Computed values

| Formula | Space group | Method | Result |
|---|---|---|---|
| BiCa2O6Sb | R3 | r²SCAN shifted to the HSE06 gap+SOC | refractive index at 589 nm (across c) 2.20; refractive index at 589 nm (along c) 2.17 |
| RhCu5 | C2/m | r2SCAN meta-GGA | elastic constant (C46) -8.9 GPa |
| GaLi4O6Os | C2 | r2SCAN meta-GGA | electron density of states mass 12 m_e; effective density of conduction states at 300 K 1.1e+21 per cm³; distance to the next conduction band of its spin 0.05 eV; hole mass 4.8 m_e; hole density of states mass 5.3 m_e; effective density of valence states at 300 K 3.1e+20 per cm³ |
| Rb2Cu3RhF12 | R-3m | HSE06 hybrid DFT | calculated band gap 1.4 eV |
| Br4C4S | Pc | HSE06 hybrid DFT | calculated band gap 3.9 eV |
| Ac2Mn2O3Se2 | I4/mmm | r2SCAN meta-GGA | electrons per atom (filled shells, O 2p) 4.8; band centre from the valence band top (filled shells, O 2p) -3.47 eV; electrons per atom (filled shells, Se 4p) 4.8; band centre from the valence band top (filled shells, Se 4p) -2.89 eV |
| PtTiVZn | F-43m | r2SCAN meta-GGA | interband ε2 (0.5 eV) 4.0; interband ε2 (0.75 eV) 4.6; interband ε2 (1 eV) 5.4; interband ε2 (1.25 eV) 7.6; interband ε2 (1.5 eV) 24; interband ε2 (2 eV) 43 |
| InLaYZn | F-43m | r2SCAN meta-GGA | wavelength (dip in reflectance) 550 nm; reflectance (dip in reflectance) 54 % |
| Ti4TaC4 | I4/m | r2SCAN meta-GGA | elastic constant (C16) 15.4 GPa |
| CaP6Pa2Sr3 | C2/m | r²SCAN+rVV10 | energy of formation -1.5 eV per atom |
| BaMn3Cr4O12 | Im-3 | HSE06 hybrid DFT | calculated gap of one spin 4.80 eV |
| Ca3P | Pnma | r²SCAN+rVV10 | states at the Fermi level per eV per atom of its element (Ca 3d) 0.25; states at the Fermi level per eV per atom of its element (P 3p) 0.065 |
| C20H24N2 | P-1 | r²SCAN+rVV10 | nearest neighbours (C–H) 1.08 Å; nearest neighbours (C–N) 1.28 Å; nearest neighbours (C–C) 1.39 Å |
| HfLa2N4Y | P2/m | r2SCAN meta-GGA | interband ε2 (3 eV) 4.4; interband ε2 (5 eV) 4.7 |
| AgO8P2Ta | C2/m | r2SCAN meta-GGA | mean Bader basin volume (Ag) 25.8 Å³; mean Bader basin volume (Ta) 8.8 Å³; mean Bader basin volume (P) 2.8 Å³; mean Bader basin volume (O) 16.2 Å³ |
| AgCl8Co2K3 | P-3m1 | r²SCAN+U+rVV10 | field gradient Vzz (Ag) -1.75 ×10²¹ V/m²; field gradient's asymmetry (Ag) 0.07; field gradient Vzz (Co) 0.80 ×10²¹ V/m²; field gradient's asymmetry (Co) 0.03; quadrupole coupling size (Co) 8.11 MHz; highest NQR line (Co) 1.74 MHz |